Computed values

## LiSrBi [Pnma], carriers: both
HSE results
electron mass in HSE06, in the lightest direction: 0.20 mₑ
electron mass in HSE06, in the heaviest direction: 0.97 mₑ
assured density-of-states mass of the electrons in HSE06: 0.66 mₑ
complexity factor of the electrons in HSE06: 2.3
assured complexity factor of the electrons in HSE06: 2.1
least vertical distance from the electrons' band to the next, near its edge, in HSE06: 0.00 eV

## strontium zinc oxide (Sr2Zn3O5) [Amm2], carriers: both
HSE results
electron mass in HSE06, in the lightest direction: 0.32 mₑ
electron mass in HSE06, in the heaviest direction: 0.40 mₑ
assured density-of-states mass of the electrons in HSE06: 0.35 mₑ
complexity factor of the electrons in HSE06: 1
assured complexity factor of the electrons in HSE06: 1
least vertical distance from the electrons' band to the next, near its edge, in HSE06: 2.72 eV